GaInSb2 in Cm, monoclinic, ordered variant in Cm by MACE-MPA-0 (machine-learned potential) → energy relative to the P1 order 6.500 meV/atom